{"compound": "MoNi6Zn", "space_group": "#123", "system": "at the lattice parameters of MoPd6Zn", "method": "r2SCAN", "remark": "doubtful: the average over energy may be far from the value at the Fermi level itself, and can even change the other way", "density of states within about 0.2 eV of the Fermi energy [states/eV per atom]": 0.669}
{"compound": "MnIn", "space_group": "#191", "method": "PBEsol+SOC", "density of states within about 0.2 eV of the Fermi energy [states/eV per atom]": 1.208, "maximum local spin moment [μB]": 3.205, "maximum absolute site-resolved orbital moment m_orb [μB]": 0.009}
{"compound": "V2W", "space_group": "#139", "method": "r²SCAN+SOC", "density of states within about 0.2 eV of the Fermi energy [states/eV per atom]": 1.159, "mean Fermi speed [10⁵ m/s]": 4.007}
{"compound": "HfNb2Si2C5", "space_group": "#156", "method": "MS-PBEl", "density of states within about 0.2 eV of the Fermi energy [states/eV per atom]": 0.335}
{"compound": "ZrMoN", "space_group": "#31", "system": "at the lattice parameters of TiMoN", "method": "HSE06", "density of states within about 0.2 eV of the Fermi energy [states/eV per atom]": 0.391}
{"compound": "LaMg2Ag4", "space_group": "I4/mmm", "system": "on the lattice of SrMg2Ag4", "method": "r2SCAN", "remark": "doubtful", "density of states within about 0.2 eV of the Fermi energy [states/eV per atom]": 0.544}
{"compound": "Zr2MgAl", "space_group": "#47", "method": "LDA", "density of states within about 0.2 eV of the Fermi energy [states/eV per atom]": 0.795, "mean Fermi speed [10⁵ m/s]": 3.323}
{"compound": "ordered TaTiGe0.5Si0.5", "space_group": "#99", "system": "at the lattice parameters of Ta2V2GeSi", "method": "HSEsol", "density of states within about 0.2 eV of the Fermi energy [states/eV per atom]": 0.398}
{"compound": "HfTiSi", "space_group": "#129", "system": "[110] axis strained by +2.4%, remaining dimensions unchanged", "method": "HSE06", "density of states within about 0.2 eV of the Fermi energy [states/eV per atom]": 0.578, "E_strain [meV atom⁻¹]": 7.041, "uniaxial stress (tension positive) [GPa]": 5.463}
{"compound": "HfNi3", "space_group": "Pm-3m", "system": "on the lattice of HfIr3", "method": "SOGGA", "remark": "doubtful: the average over energy may be far from the value at the Fermi level itself, and can even change the other way", "density of states within about 0.2 eV of the Fermi energy [states/eV per atom]": 0.585}
{"compound": "Ti4C3", "space_group": "#65", "method": "r2SCAN", "density of states within about 0.2 eV of the Fermi energy [states/eV per atom]": 0.444}
{"compound": "InGa3AsBi3", "space_group": "#160", "method": "LDA", "density of states within about 0.2 eV of the Fermi energy [states/eV per atom]": 0.141}
{"compound": "AuAg2Sn", "space_group": "#119", "method": "r2SCAN", "density of states within about 0.2 eV of the Fermi energy [states/eV per atom]": 0.209, "mean Fermi speed [10⁵ m/s]": 10.70, "directionally averaged bare plasma frequency [eV]": 6.239, "basal-plane Drude plasma energy ħω_p [eV]": 6.494, "unscreened plasma frequency along c [eV]": 5.696, "direction-averaged ρλ [10⁻¹⁶ Ω m²]": 15.15}
{"compound": "Mo4RuAlN2", "space_group": "P-6m2", "method": "r2SCAN", "density of states within about 0.2 eV of the Fermi energy [states/eV per atom]": 0.642}
{"compound": "TaVCN", "space_group": "#44", "method": "HSE06", "density of states within about 0.2 eV of the Fermi energy [states/eV per atom]": 0.541, "mean Fermi speed [10⁵ m/s]": 2.829}
{"compound": "Y3InN", "space_group": "Pm-3m", "system": "on the lattice of Sc3InN", "method": "PBEsol", "density of states within about 0.2 eV of the Fermi energy [states/eV per atom]": 0.281}
{"compound": "PtPd3", "space_group": "#139", "method": "HSE06", "density of states within about 0.2 eV of the Fermi energy [states/eV per atom]": 1.395, "mean Fermi speed [10⁵ m/s]": 3.356}
{"compound": "MgScAgNi", "space_group": "#216", "method": "HSE06", "density of states within about 0.2 eV of the Fermi energy [states/eV per atom]": 0.562, "mean Fermi speed [10⁵ m/s]": 6.445, "Voigt–Reuss–Hill shear modulus [GPa]": 30.23, "Hill Young's modulus EH [GPa]": 81.28, "second-order elastic constant C11 [GPa]": 118.0, "second-order elastic constant C12 [GPa]": 71.77}
{"compound": "Ca2Co2BSi", "space_group": "#71", "system": "(100) plane strained biaxially by -1%", "method": "r2SCAN", "density of states within about 0.2 eV of the Fermi energy [states/eV per atom]": 0.466, "E_strain [meV atom⁻¹]": 1.513, "mean biaxial stress (tension positive) [GPa]": -1.506}
{"compound": "Ti3Zn2Ga", "space_group": "#123", "system": "(001) plane strained biaxially by +1.5%", "method": "HISS", "density of states within about 0.2 eV of the Fermi energy [states/eV per atom]": 0.606, "E_strain [meV atom⁻¹]": 3.684, "mean biaxial stress (tension positive) [GPa]": 1.995}
{"compound": "Ga2SbBi", "space_group": "#115", "system": "at the lattice parameters of In2SbBi", "method": "EV93", "density of states within about 0.2 eV of the Fermi energy [states/eV per atom]": 0.072}
{"compound": "CsRbV2As4", "space_group": "F-43m", "method": "PBEsol", "density of states within about 0.2 eV of the Fermi energy [states/eV per atom]": 0.581}
{"compound": "Mo2CSi", "space_group": "#25", "method": "LAK", "density of states within about 0.2 eV of the Fermi energy [states/eV per atom]": 0.468, "mean Fermi speed [10⁵ m/s]": 3.986}
{"compound": "HfTiNbAu", "space_group": "#99", "method": "rSCAN", "density of states within about 0.2 eV of the Fermi energy [states/eV per atom]": 0.990, "mean Fermi speed [10⁵ m/s]": 3.738}